DFT results

Task: estimate the r2SCAN+rVV10 result for triclinic C₁₄H₁₄O₆ [P1̄].
Answer: hole mass mh at 9° off the b-axis 1.9 m₀ and hole band mass in a direction inclined at 4° to [100] 5.8 m₀